Simulation summary

crystal; case; method; remark; free-energy change ΔG from reactants to products at 25 °C [kJ mol⁻¹]
formation of H₂O and GeH₃F from HF and GeH₃(OH) in aqueous solution; undissociated species, c = 1 mol/L, pure H2O as implicit solvent only; ωB97M-V/C-PCM//B3LYP-D4; checked against only a few measurements; -27.9